{"compound": "Bi4Pd3CaBa2", "space_group": "P-4m2", "system": "neutral vacant Bi site (VBi) (site 3 of 3), 30-atom cell", "method": "PBEsol", "density of states within about 0.4 eV of the Fermi level [states/eV per atom]": 0.492}
{"compound": "InRh2U2", "space_group": "P4/mbm", "method": "r2SCAN", "density of states within about 0.4 eV of the Fermi level [states/eV per atom]": 1.252, "spin polarisation near the Fermi level [%]": 50.63, "largest spin moment on one atom [μB]": 1.968}